According to DFT (r2SCAN), InP (F-43m) with F on 3.12% of the P sites (6.1×10²⁰ cm⁻³) (periodic array of neutral dopants, at the undoped r2SCAN+rVV10 lattice, site symmetry mm2) (remark: not checked against measurements; another form is close in energy, and other methods may prefer it) has an interatomic distance from F averaged over its first nearest neighbors (1NN) of 2.649 Å, a min. NN distance of F of 2.201 Å, a longest bond length around F of 3.097 Å, a distance of F from the ideal lattice position of 1.21 Å, an average distance from the original host atom to its nearest neighbors before substitution of 2.549 Å and a mean normal strain (ε_xx + ε_yy + ε_zz)/3 on freeing the cell of -0.237 %.